Computed values

Q: What does r²SCAN give for Ca2La3Mg2 [Cmmm]?
A: The DOS(EF) is 1.04 per eV per atom and the γ_band is 17.08 mJ/(mol K²).

Task: estimate the r²SCAN result for CuSF [#2].
Answer: DOS(EF) 0.25 per eV per atom and γ_band 1.80 mJ/(mol K²)

Q: What does r²SCAN give for Ba4Cu [#221]?
A: The DOS(EF) is 0.45 per eV per atom and the γ_band is 5.30 mJ/(mol K²).

Task: estimate the r²SCAN result for BaYAu [#129].
Answer: DOS(EF) 1.06 per eV per atom and γ_band 7.47 mJ/(mol K²)

Q: What does r²SCAN give for La2Cu2Ge [#12]?
A: The DOS(EF) is 0.56 per eV per atom and the γ_band is 6.60 mJ/(mol K²).

Task: estimate the r2SCAN+rVV10 result for Ba6RhS2Br3 [#12].
Answer: DOS(EF) 0.52 per eV per atom and γ_band 14.6 mJ/(mol K²)

Q: What does r²SCAN give for Ba2Ag [#62]?
A: The DOS(EF) is 0.78 per eV per atom and the γ_band is 5.49 mJ/(mol K²).

Task: estimate the r2SCAN+rVV10 result for Sr2Ni [#12].
Answer: DOS(EF) 0.45 per eV per atom and γ_band 3.18 mJ/(mol K²)

Q: What does r²SCAN give for Y2Cr2C3 [C2/m]?
A: The DOS(EF) is 0.33 per eV per atom and the γ_band is 5.39 mJ/(mol K²).

Task: estimate the r2SCAN+rVV10 result for Rb3Pa2S5Br2 [#139].
Answer: DOS(EF) 0.93 per eV per atom and γ_band 26.3 mJ/(mol K²)

Q: What does r2SCAN+rVV10 give for Ba8AuN2 [#15]?
A: The DOS(EF) is 0.48 per eV per atom and the γ_band is 12.5 mJ/(mol K²).

Task: estimate the r²SCAN result for Y4RuIn3 [#123].
Answer: DOS(EF) 0.43 per eV per atom and γ_band 8.08 mJ/(mol K²)

Task: estimate the r2SCAN+rVV10 result for Sr8PdZn2 [#12].
Answer: DOS(EF) 0.77 per eV per atom and γ_band 19.9 mJ/(mol K²)

Q: What does r2SCAN+rVV10 give for Ba8As5 [#12]?
A: The DOS(EF) is 0.19 per eV per atom and the γ_band is 5.9 mJ/(mol K²).

Task: estimate the r²SCAN result for BaCaGa [#12].
Answer: DOS(EF) 0.54 per eV per atom and γ_band 3.81 mJ/(mol K²)

Q: What does r2SCAN+rVV10 give for Ba6Pd2I3Cl [C2/m]?
A: The DOS(EF) is 0.47 per eV per atom and the γ_band is 13.2 mJ/(mol K²).